First-principles data

[ωB97X-D3(BJ)] the gas-phase protolysis Cu(P(CH3)3)(acac) + CH3OH → Cu(P(CH3)3)(CH3O) + Hacac, Hacac: acetylacetone (enol), acac: acetylacetonate: Cu-O distance (reacting bond in the first reactant) = 1.99 Å, Cu-O Mayer bond order (reacting bond in the first reactant) = 0.83, Hirshfeld charge on the Cu in the first reactant = 0.29 e, H-O distance (reacting bond in the second reactant) = 0.96 Å, H-O Mayer bond order (reacting bond in the second reactant) = 0.98
[ωB97X-D3(BJ)] transition state of the gas-phase ligand exchange Cu(P(CH3)3)(acac) + SiH3N(CH3)2 → Cu(N(CH3)2)(P(CH3)3) + SiH3OC(CH3)(CHC(CH3)(O)), singlet path; acac: acetylacetonate: Cu-O distance (breaking bond) = 1.99 Å, Cu-O Mayer bond order (breaking bond) = 0.42, Si-N distance (breaking bond) = 1.77 Å, Si-N Mayer bond order (breaking bond) = 1.01, Cu-N distance (forming bond) = 3.02 Å, Cu-N Mayer bond order (forming bond) = 0.00
[ωB97X-D3(BJ)] gas-phase protolysis Cu(hfac)(cod) + CH3OH → Cu(CH3O)(cod) + Hhfac, Hhfac: hexafluoroacetylacetone (enol), cod: 1,5-cyclooctadiene, hfac: hexafluoroacetylacetonate: Cu-O distance (reacting bond in the first reactant) = 1.99 Å, Cu-O Mayer bond order (reacting bond in the first reactant) = 0.80, Hirshfeld charge on the Cu in the first reactant = 0.42 e, H-O distance (reacting bond in the second reactant) = 0.96 Å, H-O Mayer bond order (reacting bond in the second reactant) = 0.98